First-principles data

We ran DFT (r2SCAN) on CsTlSn2Te6 [P1] (temperature: 200) and found that its largest eigenvalue of κ$_{lat}$ (r2SCAN, phonon BTE, T = 200 K) is 0.35 W/m-K, its isotropic average of the lattice thermal conductivity tensor at 200 K without isotopic disorder (phonon Boltzmann equation, r2SCAN meta-GGA) is 0.34 W/m-K, its 4ph scattering rate Γ$_{4ph}$ normalised by the total rate for heat-carrying modes at 200 K (BTE with r2SCAN force constants) is 16 %, its phonon MFP at 50% of cumulative κ$_{L}$ at 200 K from the Boltzmann transport equation with r2SCAN is 13.3 nm, its lattice thermal conductivity along the a axis at 200 K from the Boltzmann transport equation with r2SCAN is 0.33 W/m-K and its lattice contribution to the thermal conductivity along b at 200 K (Boltzmann transport, r2SCAN meta-GGA) is 0.34 W/m-K.